ScNiB3 [Cmcm] | r2SCAN | plasma frequency ωp 2.90 eV | Fermi velocity vF (rms) 3.99 ×10⁵ m/s | electrical resistivity times electron MFP 25.9 ×10⁻¹⁶ Ω m² | lowest plasma frequency ωp 2.54 eV | largest intraband plasma frequency 3.36 eV | best-axis ρλ 21.1 ×10⁻¹⁶ Ω m²
C20H12Br2N2 [P-1] | r²SCAN+rVV10 | Br 4p orbital occupancy per atom 5.0 | normalized first moment of the occupied Br 4p projected density of states about the VBM -2.47 eV
Ca2Ge(PO4)2·2H2O [P-1] | r2SCAN | energy separation ΔE to the next valence band 1.19 eV
La-Al compound La5Al3 [I4/mcm] | r2SCAN (remark: metallic, and in good metals electrons carry most of the heat) | ratio of bulk to shear moduli (K/G) 2.23 | longitudinal acoustic velocity 3.44 km s⁻¹ | shear wave velocity 1.82 km s⁻¹ | average elastic wave velocity vm 2.04 km s⁻¹ | Debye temperature 194 K | minimal lattice thermal conductivity (k_min) 0.40 W m⁻¹ K⁻¹